Calculated properties

Calculations on cleavage through a sheet of Y on Ru sites in the (0001) plane of Ru [P63/mmc] (3.95 Y per nm² or 1 per 4 primitive cells of the plane, neutral cell, cut between atomic planes 2.13 Å apart) with r²SCAN (remark: not checked against measurements) yield an ideal work of separation to form two relaxed surfaces of 3.99 J m⁻². With r²SCAN, we obtain for brittle cleavage along a (111) sheet of Y solutes occupying Rh lattice sites in Rh [No. 225] (Y coverage 4.0 atoms nm⁻² or 1 per 4 primitive 1×1 cells, no net cell charge, cleavage through a 2.19 Å interlayer gap) (remark: not checked against measurements; r2SCAN probably overstates the clean faces' magnetism) an ideal work of separation to form two relaxed surfaces of 3.67 J m⁻². With PBEsol on rescaled r2SCAN geometries, we obtain for cleavage on the (10-10) plane of TiB2 [P6/mmm] (AlB2-type structure, with a stepped cut in a cell of 3.02 × 6.45 Å) (remark: not checked against measurements) an ideal work of separation to form two relaxed surfaces in the most favorable configuration found with r2SCAN of 9.24 J m⁻².